1. LaBi₂Sb₂ (Cmcm): r2SCAN-L DOS within ~0.2 eV of E_F 0.483 states/eV per atom
2. Ti6CN3 (P21/m): SCAN+rVV10 DOS within ~0.4 eV of E_F 0.438 states/eV per atom